Simulation summary

[r2SCAN meta-GGA] Ta substituting for Ti at the (011) twin boundary in C54 TiSi2, most stable site, one solute atom per 1.13 nm², with a the shortest axis and c the longest: nearest Si neighbour distance from the Ta solute = 2.52 angstrom, nearest Ti neighbour distance from the Ta solute = 3.18 angstrom, Bader charge of the tantalum solute = 0.87 e, Voronoi atomic volume of segregated Ta = 14.3 Å^3